Simulation summary

Cu2CdSiSeS3 [No. 8] was studied in DFT (r2SCAN), where its bulk modulus equals 78 GPa.